Formula & Symmetry & Method & Remark & Result \\
\hline
Rb2Te5 & C2/m & HSE06 + SOC & - & undoped carriers of each sign (600 K) 3.2e+16 per cm³; undoped carriers of each sign (900 K) 8.3e+17 per cm³ \\
Ba$_4$BiAsO & I4mm & r2SCAN + SOC & The undoped crystal's own electrons and holes change the coefficient by 10 μV/K or more up to 10¹⁸ per cm³ at 600 K and up to 10¹⁹ at 900 K, and the second set's often at heavier doping and lower temperature too. Those values hang on the gap, and on giving electrons and holes the same relaxation time. r2SCAN usually makes a gap too narrow. HSE06 gives these bands a gap of 0.70 eV & undoped carriers of each sign (300 K) 1.5e+14 per cm³; undoped carriers of each sign (600 K) 9.4e+16 per cm³; undoped carriers of each sign (900 K) 1.2e+18 per cm³ \\
GaSiTe & R$\bar{3}$m & HSE06 + SOC & - & undoped carriers of each sign (600 K) 9.9e+14 per cm³; undoped carriers of each sign (900 K) 6.7e+16 per cm³ \\
tetragonal Ru$_2$Ge$_3$ & - & r2SCAN + SOC & The undoped crystal's own electrons and holes change the coefficient by 10 μV/K or more up to 10¹⁸ per cm³ at 600 K and up to 10¹⁹ at 900 K, and the second set's often at heavier doping and lower temperature too. Those values hang on the gap, and on giving electrons and holes the same relaxation time. HSE06 gives these bands a gap of 0.78 eV & undoped carriers of each sign (300 K) 3.9e+15 per cm³; undoped carriers of each sign (600 K) 9.9e+17 per cm³; undoped carriers of each sign (900 K) 8.4e+18 per cm³ \\
Ba$_2$YInTe$_5$ & Cmc2$_1$ & HSE06 + SOC & - & undoped carriers of each sign (600 K) 4.3e+14 per cm³; undoped carriers of each sign (900 K) 3.8e+16 per cm³ \\
CdIn$_2$GeAs$_4$ & I$\bar{4}$2m & HSE06 + SOC & - & undoped carriers of each sign (300 K) 1.9e+14 per cm³; undoped carriers of each sign (600 K) 5.3e+16 per cm³; undoped carriers of each sign (900 K) 4.9e+17 per cm³ \\
Cu$_2$MgSiSe$_3$S & Cm & r2SCAN + SOC & - & undoped carriers of each sign (900 K) 7.7e+15 per cm³ \\
copper diphosphide (CuP$_2$) & P2$_1$/c & HSE06 + SOC & - & undoped carriers of each sign (900 K) 1.6e+16 per cm³ \\